Simulation summary

crystal & space group & theory & compression modulus [GPa] & measured \\
\hline
wurtzite AlSb & P63mc & r²SCAN & 56 & AlSb (zincblende, F-43m): bulk modulus 58.2 GPa \\